Computed values

crystal, symmetry, case, theory, isotropic ¹¹B hyperfine coupling a [MHz], axial ¹¹B hyperfine coupling b (A∥ = a + 2b) [MHz], quadrupole coupling eQVzz/h of ¹¹B [MHz], net spin on the atom (in its Voronoi cell) [electrons]
BN (boron nitride), "F4̄3m, cubic", "copper substitutional on boron, charge -1, spin 1/2, about Cs symmetry, nucleus: B with 4 N at 1.49 to 1.58 Å, 2.6 Å from the atom with the most spin", DD-PBE0 on HSE06 geometries, 1.47, 1.33, -0.68, 0.000